Compound; Space group; Functional; Remark; Enthalpy of formation [eV atom⁻¹]
ScTaAlAs; Pmmn; DFT (PBEsol); -; -0.35
Cd2SSe; P4/nmm; TPSS; doubtful: it includes the strain energy of another functional's geometry; -0.51
tetragonal GeScSbSe4; #119; DFT (PBEsol); -; -0.68
rhombohedral MgScGaO4; #160; SevenNet-l3i5 (machine-learned potential); -; -2.68